Computed values

[DFT-r2SCAN] Ni-Rh-Ga-Sn compound Ni2Rh2Ga3Sn2 (P4/nmm, tetragonal): crystal density = 9.25 g/cm³, signed distance to the hull of all other phases (positive above) = 133 meV/atom, cohesive energy = 4.26 eV atom⁻¹, Fermi-level density of states = 0.40 per eV per atom